First-principles data

compound & theory & remark & excess energy of the grain boundary per unit area [J/m2] \\
\hline
the Σ5 (001) twist grain boundary in fcc Au & DFT (PBEsol) & the same calculation in r2SCAN missed its lab check & 0.422 \\